First-principles data

Task: estimate the RPBE result for yttrium gallium aluminum nitride (YGaAl₂N₄) in No. 111 (+1.8% shear deformation between [110] and [001]).
Answer: hole effective mass (harmonic mean over directions) 1.562 m0

Task: estimate the PBE+D3(BJ) result for Li2PNbS6 in R3 (+2% uniaxial strain along [1-100], other dimensions held).
Answer: electron effective mass 1.39 m0

Q: What does DFT-PBE give for ZnTe in F-43m?
A: The Hill shear modulus is 22.43 GPa, the isotropic Young's modulus in the Voigt–Reuss–Hill (VRH) scheme is 57.47 GPa, the C11 is 63.54 GPa, the C12 is 33.81 GPa and the C44 is 29.56 GPa.
Measurements on it find a shear modulus of 23.5 GPa, a Young's modulus of 61.1 GPa, a C11 of 71.3 GPa (300 K), a C12 of 40.78 GPa (cubic, single crystal, 298 K) and a C44 of 31.2 GPa (cubic).

Task: estimate the MS2 result for PtCu₂Al₃ intermetallic in No. 42 (under 4.5 GPa).
Answer: mean density of states in a window of roughly ±0.2 eV centred on EF 0.337 states/eV per atom